Computed values

rhombohedral AuIn₂Sn₂Sb (No. 166) by WC (remark: doubtful: it includes the strain energy of another functional's geometry) => E_form 0.0 eV/atom
FrGaS2 (C2/c), (001) surface, 8.2 Å film by r2SCAN meta-GGA => surface energy per unit area 0.4 J m-2
tetragonal CaPd₄P₂ (No. 136) by HISS (remark: doubtful: it relaxed to a cell whose proportions differ from the given one's by over 8%) => average DOS within approximately ±0.4 eV of the Fermi level 0.337 states/eV per atom
orthorhombic Ca₄FePtO₈ (No. 65) by r2SCAN-L => net spin moment 0.3 μB/atom
tetragonal SrLaTi₂O₆ (No. 121), neutral titanium vacancy defect (Vac_Ti), 40-atom supercell by r2SCAN meta-GGA => average displacement of first-nearest-neighbor atoms away from the defect site 0.136 Å, maximum host-atom displacement 0.372 Å
monoclinic BaAg₃Sb₂ (110) surface (No. 12), 13.2 Å thick by r2SCAN+SOC => E_vac − EF 3.4 eV
triclinic Ag₄In₄Se₅S₃ (No. 1) by r2SCAN meta-GGA => directional harmonic mean hole mass ⟨1/mh*⟩⁻¹ 0.282 m_0, energy of mixing ΔE_mix (reference states: AgInS₂ and AgInSe₂, both in space group Pna21) 1.731 meV per atom
hexagonal Li₃As (0001) surface (No. 194), 11.7 Å thick by GW (G0W0 from r2SCAN) => calculated min. direct gap 2.560 eV
tetragonal Fe₂ZrSi₂ (100) surface (No. 139), 3.8 Å thick by DFT (PBEsol) => average nearest-neighbour interatomic distance 2.353 Å, distance between the top and bottom atomic planes of the slab 2.812 Å, minimum atomic pair distance r_min 2.313 Å
rhombohedral Nb₂Co₃Cu (No. 166), neutral niobium vacancy defect (Vac_Nb), 24-atom supercell by r2SCAN meta-GGA => average displacement of first-nearest-neighbor atoms away from the defect site -0.050 Å, maximum host-atom displacement 0.265 Å
chalcopyrite CdSnAs₂, substitutional copper on the tin site (Cu_Sn), site fraction 1/8 by HSE06 hybrid DFT => calculated HOMO-LUMO energy gap ΔEHL 0.000 eV
Fe, (0001) surface slab, ca. 8 Å thick, outermost iron exchanged for indium by DFT-LDA => E_vac − EF 3.1 eV
Mo2RhCo5 (Amm2), Nb substituting for Mo (site 1 of 2), 1 in 8 by DFT (PBEsol) => M_tot per cell 6.162 μB, largest on-site spin moment 0.514 μB
monoclinic SrP₂ (No. 14), substitutional antimony on the phosphorus site (Sb_P) (site 2 of 3), site fraction 1/24 by r2SCAN+D3(BJ) => substitution energy 0.7 eV
CaYCu2Ga4 (Amm2), (110) surface, 8.9 Å film by DFT-LDA (remark: doubtful: it includes the strain energy of another functional's geometry) => surface energy per unit area 1.5 J m-2
EuPt2Si2 (Fmmm), neutral Eu-on-Pt antisite, 30-atom cell, from the pure elements by HSE06 hybrid DFT (remark: doubtful: it includes the strain energy of another functional's geometry) => ΔEf 3.7 eV